DFT results

When the gas-phase reaction CoCp(CO) + Si(OH)(CH3)(OSiH3)2 → CoH(OSi(CH3)(OSiH3)2)Cp(CO) (second reactant: a molecular model of a silanol beside a methyl; surface modeled: a low-k organosilicate) is calculated with ωB97X-D3(BJ), the H–O distance in the product (broken bond) is 2.39 Å, the BO_Mayer(H–O) of the broken bond in the product is 0.00, the interatomic distance R(Co-H) of the newly created bond in the product is 1.44 Å, the Mayer bond index for the Co-H bond formed in the product is 0.82, the interatomic distance R(Co-O) of the newly created bond in the product is 1.88 Å and the Mayer bond index for the Co-O bond formed in the product is 0.75.
When polar orthorhombic ZrO2 (space group Pca2₁) ((101) layer biaxially strained by -3%) is calculated with r²SCAN+rVV10 (remark: not checked against measurements), the average low-frequency dielectric constant at constant strain is 23.7, the static dielectric constant normal to the film at fixed strain is 25.7, the ⟨ε∞⟩ is 5.08, the clamped static relative permittivity along a (long axis) is 20.7, the static relative permittivity εr along the b axis at constant strain is 23.1 and the ε33^S (static, polar axis c) is 27.3.
We ran a collision-limit estimate on CCSD(T)//PBE0-D3(BJ) on the gas-phase reaction PCl2(NHMe) → PCl2 + NHMe (remark: not checked against measurements) and found that its log₁₀ of the upper-bound high-pressure-limit rate coefficient in s⁻¹ at 200 °C is -16.6, its log₁₀ of the upper-bound high-pressure-limit rate coefficient in s⁻¹ at 300 °C is -10.5 and its log₁₀ of the upper-bound high-pressure-limit rate coefficient in s⁻¹ at 400 °C is -6.1.
When the C-vacancy pair (C_{O}–V_{O}) in monoclinic hafnium oxide (lowest formation energy configuration for each q) is calculated with HSE06 hybrid DFT (remark: not checked against measurements), the relaxation volume of the defect with charge -1, electron chemical potential at the VBM is 4.7 Å³ and the relaxation volume for q = -1, EF at the CBM is 4.7 Å³.
When the gas-phase reaction Fe(iPr-amd)3 + H2O → Fe(OH)(iPr-amd)2 + HiPr-amd (iPr-amd: N,N'-diisopropylacetamidinato) is calculated with ωB97M(2)//PBE0-D3(BJ) (remark: not checked against measurements; a ground state's spin is unsure; the barrier from the reactants' complex may be much higher), the ΔH‡ (298 K), one step, relative to separated reactants is 35.2 kJ mol⁻¹.
We ran B2GP-PLYP-D3(BJ)//ωB97X-D3(BJ) on the gas-phase electron–RhFCl collision process yielding the RhCl⁺ fragment ion, a neutral F atom and 2 free electrons (remark: not checked against measurements) and found that its thermochemical threshold Eth(0 K) is 12.94 eV.
We ran r2SCAN meta-GGA on cation–anion codoped Pca2₁ Hf0.5Zr0.5O2 (Al on 12.5% of cation sites, F on 6.25% of anion sites) (zero stress, single Hf14Zr14Al4O60F4 SQS, lowest-energy unconstrained switching path found, 32 f.u. reversed) (remark: not checked against measurements; a more distorted form of the stress-free polar phase is lower) and found that its ferroelectric switching barrier is 38.8 meV per formula unit.
We ran r²SCAN molecular dynamics on a lattice Ge atom given an initial recoil energy in germanium (Ge) (Fd-3m, cubic) (PKA coordinated by 4 Ge, 144-atom supercell, 0 K, recoil direction [0.69 1 -0.38], 54° from the direction to a bonded neighbor, impact parameter 1.3 Å with the Ge atom 4.5 Å ahead, single trajectory, PKA energy 27.1 eV) and found that its potential energy increase ΔU with respect to the ideal lattice after 5.3 fs is 0.90 eV, its potential energy increase ΔU with respect to the ideal lattice after 8.01 fs is 1.76 eV, its potential energy increase ΔU with respect to the ideal lattice after 12.16 fs is 3.07 eV, its potential energy increase ΔU with respect to the ideal lattice after 17.87 fs is 4.18 eV, its potential energy increase ΔU with respect to the ideal lattice after 26.72 fs is 5.71 eV and its potential energy increase ΔU with respect to the ideal lattice after 39.68 fs is 10.79 eV.